| formula | space group | system | theory | result |
|---|---|---|---|---|
| In₂Al₂GaP₄As | Imm2 | - | GGA-PBEsol | bulk modulus 75 GPa |
| LaRhSi2 | R-3m | - | PET-OMAD-S (machine-learned potential) | lowest optical phonon at the zone centre (negative if imaginary) 121.6 cm⁻¹ |
| CaSn₂Bi | P4/mmm | - | MACE-MPA-0 (machine-learned potential) | energy of formation -0.39 eV/atom |
| Mg₂STe | P3m1 | under biaxial strain of +0.75% in the (0001) plane | PBEsol on HSE06 bands + spin-orbit coupling | electron mobility at 300 K (mean over directions) 201.8 cm²/(V s); electron mobility at 300 K (in the strained plane, on average) 198.7 cm²/(V s); electron mobility at 300 K (normal to the strained plane) 207.9 cm²/(V s); hole mobility at 300 K (mean over directions) 31.57 cm²/(V s); hole mobility at 300 K (in the strained plane, on average) 46.61 cm²/(V s) |